Computed values

1. tetragonal Ba5Sb3O [#140]: r2SCAN+rVV10 shifted to the HSE06 gap n(0) 3.17, high-frequency dielectric constant ε∞ 10.1, 589 nm refractive index 3.66, double refraction at long wavelengths 0.484, birefringence at a wavelength of 589 nm 0.228, direct absorption onset at α = 1 μm⁻¹ 0.74 eV
2. monoclinic ordered Sr1.5Ca0.5NCl [#8]: r2SCAN shifted to the HSE06 gap n(0) 2.05, high-frequency dielectric constant ε∞ 4.19, 589 nm refractive index 2.15, double refraction at long wavelengths 0.007, birefringence at a wavelength of 589 nm 0.004, Vd 13